Simulation summary

Formula	System	Method	Remark	Quadrupole coupling C_Q of ⁷¹Ga [MHz]
amorphous-phase Ga2O3	Ga atom (bonded to 5 O at 1.85 to 2.07 Å), sample 6, generated by quenching, no defect introduced	LAK on r²SCAN geometries	such values missed their lab check; a learned potential made the glass	-20.0